DFT results

The (10-1) surface of CdHf2O5 (Cc) was studied in r2SCAN meta-GGA (remark: may be polar), where its surface energy equals 1.34 J/m2. CoPd5Si2(0 1 -1) surface (P-1, no. 2) was studied in r2SCAN meta-GGA, where its surface energy equals 1.51 J/m2. Within r2SCAN meta-GGA, FeCo2B(1 2 0) surface (Pnma, no. 62) is found to have a surface energy of 2.82 J/m2. Within r2SCAN meta-GGA, NaPF6(1 0 0) surface (Fm-3m, no. 225) is found to have a surface energy of 0.13 J/m2. Within r2SCAN meta-GGA, Nb3Pd(2 1 0) surface (Pm-3n, no. 223) is found to have a surface energy of 2.49 J/m2. Within DFT (PBEsol), Nb2V3Ge(0001) surface (R-3m, no. 166) is found to have a surface energy of 2.65 J/m2. Within r2SCAN meta-GGA, TiFe4ZnSi2(2 1 1) surface (P4/mmm, no. 123) is found to have a surface energy of 2.05 J/m2. CaNi2Si2(1 0 5) surface (I4/mmm, no. 139) (no spin) was studied in r2SCAN meta-GGA, where its surface energy equals 1.42 J/m2. The (100) surface of Pr2NiO4 (P42/ncm) was studied in r2SCAN+U (remark: may be polar), where its surface energy equals 2.22 J/m2. Within r2SCAN meta-GGA, the (110) surface of Ba3Ta4O12 (P4/mmm) is found to have a surface energy of 1.18 J/m2. Within r2SCAN+U, hexagonal FeInO3(10-10) surface is found to have a surface energy of 1.17 J/m2. Within r2SCAN meta-GGA, BeV2O6(2 0 1) surface (C2, no. 5) is found to have a surface energy of 0.45 J/m2.